[RPBE on rescaled rev-vdW-DF2 geometries] adsorbed F atom on CoSi2(110) with mixed Co–Si termination, fluorine in the energetically favored site, area density 1.2 nm⁻² (remark: the same calculation in rev-vdW-DF2 missed its lab check on pure metals): chemisorption energy of F relative to HF(g) − ½ H2(g), negative if exothermic = -1.00 eV
[rev-vdW-DF2 on r2SCAN+rVV10 geometries] one HF molecule on free-standing graphene with a four-atom hole (one C and its three neighbours) (remark: r2SCAN+rVV10 missed its lab check on the few such cases measured): physisorption energy (negative if bound) = -0.177 eV
[RPBE on rescaled rev-vdW-DF2 geometries] adsorbed N atom on TiSi(210) with mixed Si–Ti termination, axes b < c < a, 1.0 N atoms/nm², most stable site (remark: the same calculation in rev-vdW-DF2 missed its lab check on pure metals): binding energy of N to the surface with respect to gaseous NH3 minus 3/2 H2 (negative when exothermic) = 0.03 eV
[rev-vdW-DF2] adsorbed Si atom on RuAl(110) with mixed Al–Ru termination, silicon in the energetically favored site, area density 1.3 nm⁻² (remark: this method missed its lab check on pure metals): adsorption energy of Si w.r.t. the bulk Si chemical potential, negative if exothermic = -1.11 eV
[RPBE on rescaled rev-vdW-DF2 geometries] S/Ru(10-15) (stepped surface), sulfur in the energetically favored site, area density 1.0 nm⁻² (remark: the same calculation in rev-vdW-DF2 missed its lab check on pure metals): reaction energy for H2S(g) → S(ads) + H2(g) (negative if exothermic) = -2.28 eV
[rev-vdW-DF2] atomic O on the N-terminated ε-TaN(10-11) surface, oxygen in the energetically favored site, area density 1.2 nm⁻² (remark: this method missed its lab check on pure metals): reaction energy for H2O(g) → O(ads) + H2(g) (negative if exothermic) = -2.32 eV